DFT results

| Compound | Functional | Remark | Result |
|---|---|---|---|
| (Al2O3)0.399(ZrO2)0.308(HfO2)0.294 glass | r2SCAN+rVV10 | a learned potential made the glass | mass density ρm 5.322 g/cm3; Young's modulus of elasticity 150 GPa; average cation coordination 5.38; average bond length d_avg 1.965 Å; energy of formation ΔEf -3.43 eV/atom |
| amorphous Ge13Nb10Al5Te72 oxide | r2SCAN+rVV10 | a learned potential made the glass | mass density ρm 5.237 g/cm3; Young's modulus of elasticity 51.4 GPa; average cation coordination 4.24; average bond length d_avg 1.924 Å; energy of formation ΔEf -1.47 eV/atom |
| Si0.41Hf0.4Zr0.19O0.878N0.748 glass | r2SCAN+rVV10 | a learned potential made the glass | mass density ρm 6.386 g/cm3; Young's modulus of elasticity 144 GPa; average cation coordination 5.13; average bond length d_avg 2.004 Å; energy of formation ΔEf -2.44 eV/atom |
| Al0.63Zr0.37O0.69N0.663 glass | r2SCAN+rVV10 | a learned potential made the glass | mass density ρm 4.181 g/cm3; Young's modulus of elasticity 171 GPa; average cation coordination 4.78; average bond length d_avg 1.988 Å; energy of formation ΔEf -2.37 eV/atom |
| Hf0.44Zr0.31Al0.25O1.184N0.461 glass | r2SCAN+rVV10 | a learned potential made the glass | mass density ρm 7.094 g/cm3; Young's modulus of elasticity 151 GPa; average cation coordination 5.69; average bond length d_avg 2.077 Å; energy of formation ΔEf -2.98 eV/atom |
| amorphous Co60Fe28B12 | r²SCAN | a learned potential made the glass | mass density ρm 8.210 g/cm3; CN_avg 12.4; average bond length d_avg 2.472 Å; energy of formation ΔEf 0.0371 eV/atom |
| Co61Cu9Si19B11 glass | r²SCAN | a learned potential made the glass | mass density ρm 7.646 g/cm3; CN_avg 11.9; average bond length d_avg 2.449 Å; energy of formation ΔEf -0.0565 eV/atom |
| Sb12Te88 glass | r2SCAN+rVV10 | a learned potential made the glass | mass density ρm 5.879 g/cm3; Young's modulus of elasticity 19.0 GPa; CN_avg 2.42; energy of formation ΔEf 0.0866 eV/atom |
| Si0.95Al0.05O1.18N0.53 glass | a learned potential | - | ρ_mass 2.566 g/cm3; number density of atoms 77.07 atoms/nm³; mean coordination of the cations 4.001 |
| amorphous Hf45Ti39Zr16 oxide | r2SCAN+rVV10 | a learned potential made the glass | mass density ρm 6.650 g/cm3; Young's modulus of elasticity 133 GPa; average cation coordination 6.09; average bond length d_avg 2.051 Å; energy of formation ΔEf -3.54 eV/atom |
| (In2O3)0.37(Ga2O3)0.311(SnO2)0.319 glass | r2SCAN+rVV10 | a learned potential made the glass | mass density ρm 6.284 g/cm3; Young's modulus of elasticity 111 GPa; average cation coordination 5.28; average bond length d_avg 2.054 Å; energy of formation ΔEf -1.85 eV/atom |
| Hf0.58Y0.3Al0.12O0.84N0.633 glass | r2SCAN+rVV10 | a learned potential made the glass | mass density ρm 7.717 g/cm3; Young's modulus of elasticity 140 GPa; average cation coordination 5.67; average bond length d_avg 2.168 Å; energy of formation ΔEf -2.80 eV/atom |